Computed values

According to optPBE-vdW, Pb$_3$PdPt$_2$LaCa$_2$ (space group Amm2) has a formation energy of -0.77 eV atom⁻¹.
According to DFT-PBEsol, BiAc$_2$Li$_4$Cs$_2$Sb$_3$ (space group Cm) has a formation energy of -0.78 eV atom⁻¹.